Calculated properties

The reaction O-Si(nPr)(OMe)2* + H2O → O-Si(nPr)(OH)(OMe)* + MeOH (co-reactant's ligand exchange; following O-H* + Si(nPr)(OMe)3 → O-Si(nPr)(OMe)2* + MeOH; the grafted Si is bonded to one O of the surface) on amorphous SiO₂ with a surface OH concentration of 4.1 per nm² (surface cell area 1.45 nm²) was studied in transition-state theory on RPBE//r2SCAN+rVV10 (remark: r2SCAN+rVV10 missed its lab check on barriers; one patch of a glass that a learned potential made), where its log10(rate/s⁻¹) per free site from the gas at 1 Torr, 100 °C equals -16.9, its log10(rate/s⁻¹) per free site from the gas at 1 Torr, 200 °C equals -13.1, its log10(rate/s⁻¹) per free site from the gas at 1 Torr, 300 °C equals -10.6 and its log10(rate/s⁻¹) per free site from the gas at 1 Torr, 400 °C equals -8.8.

Within transition-state theory on rev-vdW-DF2//r2SCAN+rVV10, the reaction Ge2H6(g) → Ge2H5* + H* (dissociative adsorption) at two neighbouring atoms of a step's edge (bare Si and bare Si) on otherwise H-terminated Si(001)-(2×1) with nonrebonded SB steps (surface cell area 4.73 nm²) (remark: r2SCAN+rVV10 missed its lab check on barriers; a barrierless path may exist; a spin crossing wasn't calculated) is found to have a log10(rate/s⁻¹) per free site from the gas at 1 Torr, 600 °C of 4.0, a log10(rate/s⁻¹) per free site from the gas at 1 Torr, 800 °C of 3.7 and a log10(rate/s⁻¹) per free site from the gas at 1 Torr, 1000 °C of 3.4.